| Formula | Space group | Theory | Computed Eg [eV] |
|---|---|---|---|
| cerium scandium oxide (Ce6ScO12) | #148 | hybrid DFT (HSE06) | 0.18 |